Computed values

r²SCAN+rVV10 predicts that Cs2NaSnSb2 in Ibam has an interband ε2 (0.5 eV) of 0.06, an interband ε2 (0.75 eV) of 0.15, an interband ε2 (1 eV) of 0.26, an interband ε2 (1.25 eV) of 2.9, an interband ε2 (1.5 eV) of 11 and an interband ε2 (2 eV) of 6.8.

r2SCAN meta-GGA predicts that Ca2Mg3Zn4 in C2/m has a permittivity at 633 nm (ε1) of -17 and a permittivity at 633 nm (ε2) of 12.